Simulation summary

| Formula | Symmetry | System | Method | Remark | Result |
|---|---|---|---|---|---|
| Ca2Pt4Sn3Zn | P-4m2, no. 115 | - | HSE12s | - | density of states within about 0.4 eV of the Fermi energy 0.423 states/eV per atom |
| MoSbTi2 | P4/mmm, no. 123 | (110) slab, film 7.2 angstroms in thickness | r²SCAN | - | electron work function 4.37 eV |
| ScRhPt2 | P4/mmm | neutral Sc vacancy, 32-atom cell, from the pure elements | HSE | doubtful: it includes the strain energy of another functional's geometry | formation energy E_f 5.75 eV |
| O4Sc2Zn | R3m, no. 160 | N at the O position (NO) (site 2 of 4), 1 out of 16 | GGA-PBEsol | - | M_tot per cell 1 Bohr magnetons; maximum local spin moment 0.529 Bohr magnetons |
| GaMg2Ru | P63/mmc, no. 194 | - | r²SCAN | - | density of states within about 0.2 eV of the Fermi energy 0.500 states/eV per atom |
| Rh3CuAl4 | Pmmm | Ni substituting for Cu, 1 in 4 | PET-OMat-S (machine-learned potential) | - | substitution energy E_sub -0.76 eV |
| SrPt5Sb | P-1 | neutral Sb vacancy, 42-atom cell | GGA-PBEsol | - | density of states within about 0.4 eV of the Fermi energy 0.663 states/eV per atom |
| Cu3AgNb4O12 | P1 | - | PBEsol+U | doubtful: it includes the strain energy of another functional's geometry | enthalpy of mixing ΔH_mix from the P21/c end members CuNbO3 and AgNbO3 10.80 meV/atom |